{"compound": "isolated Zn atom on Cl–Si(111) with one Cl bonded to every outermost Si atom", "method": "rev-vdW-DF2", "remark": "the same calculation in r2SCAN+rVV10 missed its lab check on barriers; a barrier under about 0.01 eV isn't resolved", "activation energy for adatom hopping along the easiest direction [eV]": 0.007}
{"compound": "a-In-Zn-O (cation ratio In:Zn = 1:3)", "system": "O atom (bonded to 1 In and 3 Zn; to 4 Zn without the defect; 2.43 Å from the defect) at an O vacancy (charge +2; the missing O was bonded to 2 In and 1 Zn; nearest metals In at 2.4 Å, In at 2.4 Å, Zn at 2.7 Å, Zn at 3.0 Å and Zn at 3.4 Å)", "method": "r2SCAN", "remark": "not checked against measurements; a learned potential made the glass; without the cell's charged background, about 0.2 eV higher per unit of positive charge; with the core hole its sign may differ", "O 1s binding energy shift in the initial-state approximation, relative to the O mean in the pristine film [eV]": 0.05, "O 1s binding energy shift in the initial-state approximation, relative to the same atom without the defect [eV]": 0.20}
{"compound": "(0001)-oriented SiC (4H polytype) with one OH bonded to each uppermost silicon atom", "system": "band of the bend of OH bonded to Si (5 modes per cell) at the reacting site after the step O-H* + MoO2Cl2 → O-MoO2Cl* + HCl, supercell cross-section 1.0 nm²", "method": "r2SCAN+rVV10", "remark": "not checked against measurements; an idealized termination; the product may have lower forms", "per-cell infrared absorption intensity for light polarized normal to the surface [km/mol]": 140}
{"compound": "AlCpI2 adsorbed on Al-terminated Ni2Al3(10-11)", "method": "optB88-vdW//rev-vdW-DF2", "remark": "the same calculation in rev-vdW-DF2 missed its lab check on binding energies; an adsorbate's ring lies on the surface, and has nearly left its metal; some starts fell apart, so it may be short-lived", "adsorption free energy in the harmonic approximation at 200 °C and 10 Pa [eV]": -1.45, "adsorption free energy in the harmonic approximation at 300 °C and 10 Pa [eV]": -1.14, "adsorption free energy in the harmonic approximation at 400 °C and 10 Pa [eV]": -0.83}
{"compound": "hexagonal La₂O₃", "system": "antimony at the lanthanum position, net spin moment: 0 μB for charge 0, 1 μB for charge -1", "method": "DD-r2SCAN", "remark": "one charge is never the lowest (negative U); the host also self-traps holes; from an extrapolated curve; such barriers missed their lab check, and real ones can be far lower", "Marcus barrier for hole capture in charge state -1 [eV]": 1.09}
{"compound": "Si₂H₆* + F* → SiH₃SiH₂* + HF* on Mo(110) predosed to 7.1 F per nm²", "system": "cell cross-section 1.12 nm^2", "method": "optB88-vdW//rev-vdW-DF2", "remark": "the same calculation in rev-vdW-DF2 missed its lab check on clean surfaces' barriers; the layer rearranges into a higher form than its reference, and a lower one may exist; an adsorbate has partly split; an adsorbed state may be short-lived; it may split as it lands; the barrier may be far too high, as the path may not begin at the reactant's lowest pose", "transition-state energy relative to the separately adsorbed reactants [eV]": 2.52}
{"compound": "AlN(10-10) with all Al on-top sites singly occupied by OH and all N on-top sites by H", "system": "band of the bend of OH bonded to Al (mixed with the Al-O stretch of OH bonded to Al; the higher in wavenumber of 2 such; one mode per cell) at the reacting site after the step O-H* + MoO2Cl2 → O-MoO2Cl* + HCl, supercell cross-section 0.9 nm²", "method": "rev-vdW-DF2", "remark": "not checked against measurements; the product may have lower forms", "per-cell infrared absorption intensity for light polarized normal to the surface [km/mol]": 2.4}
{"compound": "(101)-oriented alpha-cristobalite SiO₂ with 4.9 Q3 Si-OH surface sites per nm²", "system": "band of the bend of CH bonded to two C and Hf (the 3rd highest in wavenumber of 4 such; 6 modes per cell) at the reacting site after the step O-H* + Hf(MeCp)2Me(OMe) → O-Hf(MeCp)2Me* + MeOH, supercell cross-section 1.6 nm²", "method": "PBEsol", "remark": "such values missed their lab check in r2SCAN+rVV10; the product may have lower forms", "ω_harm (intensity-weighted mean) [cm^-1]": 854}
{"compound": "isolated Co atom on free-standing monolayer octahedral (1T) PtSe₂ with one Pt site vacant", "method": "rev-vdW-DF2 on r2SCAN+rVV10 geometries", "remark": "not checked against measurements; the top is a crossing of two electronic states; a trap on the path costs more to leave; from below, a trap on the path costs more to leave; leaving the opening costs more; this method shows no barrier at that structure", "ΔE‡ for downward passage through the sheet, relative to the landing site on the upper face [eV]": -0.03}
{"compound": "beta-Ga2O3", "space_group": "C2/m", "system": "Mg on Ga's site next to Si on Ga's site, charge +1, spin 1/2, on the Ga site with 4 O at a mean 1.84 Å and the Ga site with 6 O at a mean 2.00 Å, about C1 symmetry, nucleus: Ga with 4 O at 1.82 to 1.86 Å, 3.27 Å from the atom with the most spin", "method": "HSE06", "nuclear quadrupole coupling constant (NQCC) of gallium-69 [MHz]": -23.4, "EFG asymmetry parameter η": 0.89, "spin density integrated over the atom's Voronoi cell [electrons]": -0.001, "spin-up minus spin-down p occupation in the atom's PAW sphere [electrons]": -0.001}
{"compound": "O substituting for N at the Σ13 (510)[001] symmetric tilt grain boundary in rock-salt TiN", "system": "site of lowest segregation energy, one solute atom per 0.91 nm²", "method": "r2SCAN", "minimum O-Ti distance from the solute [angstrom]": 2.12, "minimum O-N distance from the solute [angstrom]": 2.92, "Bader partial charge of the O impurity atom [e]": -1.43, "atomic volume of the O solute (Voronoi) [Å^3]": 15.0}
{"compound": "gas-phase dissociative electron attachment e⁻ + Ni(CO)3(NCMe) → Ni(CO)2(NCMe)⁻ + CO", "system": "NCMe: acetonitrile", "method": "ωB97M-V//ωB97X-D3(BJ)", "remark": "not checked against measurements; the double hybrid and the other functionals disagree", "thermodynamic threshold (T = 0 K) [eV]": 0.67}
{"compound": "amorphous mixed oxide of indium, gallium and zinc in the atomic proportions 1:3:2", "system": "Ga atom (bonded to 4 O; 3.70 Å from the defect) at an O vacancy with one H 2.6 Å away (charge -1; as H on metal; the missing O was bonded to 1 Ga and 3 Zn; the metals nearest to the vacant site are Ga at 1.5 Å, Zn at 1.7 Å, Zn at 1.8 Å, Zn at 3.0 Å and Ga at 3.3 Å)", "method": "r2SCAN", "remark": "not checked against measurements; a learned potential made the glass; metals trap two of the electrons, and in HSE06 such forms are almost never as stable as charge +1; without the cell's charged background, about 0.2 eV higher per unit of positive charge; with the core hole its sign may differ", "Ga 1s binding energy shift in the initial-state approximation, relative to the Ga mean in the pristine film [eV]": -0.05, "Ga 1s binding energy shift in the initial-state approximation, relative to the same atom without the defect [eV]": -0.02}
{"compound": "magnesium and molybdenum co-doped ZrO₂, antipolar orthorhombic phase (Pbca), at 6.25% and 6.25% of cation sites, respectively", "system": "0 GPa, Zr₂₈Mg₂Mo₂O₆₄ quasirandom supercell, single configuration", "method": "PBEsol", "remark": "not checked against measurements", "energy relative to the polar orthorhombic Pca2_1 phase [meV per formula unit]": -4.0}
{"compound": "monoclinic HfO₂", "system": "defect pair of barium at the hafnium position and the oxygen vacancy, charge +1, spin 1/2, on the O site with 3 Hf at a mean 2.08 Å, about C1 symmetry, nucleus: O with 3 Hf at 2.05 to 2.18 Å and 1 O at 2.31 Å, 2.31 Å from the atom with the most spin", "method": "PBEsol on HSE06 geometries", "remark": "this charge is never the stable one", "isotropic hyperfine parameter a for ¹⁷O [MHz]": -23.7, "¹⁷O anisotropic HFCC A_aniso (A∥ = A_iso + 2A_aniso) [MHz]": -38.6, "quadrupolar coupling constant χ of oxygen-17 [MHz]": -3.37, "spin density integrated over the atom's Voronoi cell [electrons]": 0.247}
{"compound": "third transition state in the aqueous cleavage of the Si-O bond of SiF3-OZr(OH)3 (a cluster model of a silicate of Zr) by HF", "system": "3 further explicit waters, etchant at 1 mol/L, associative path; at this point: Si-O forms", "method": "ωB97M-V/SMD//B3LYP-D4", "Si–O(leaving group) Wiberg bond index": 0.60, "IAO net charge q(Si) of the central atom [e]": 2.05, "q_IAO(leaving O) [e]": -0.83, "Wiberg bond index (WBI) for the incipient Si–O bond": 0.06}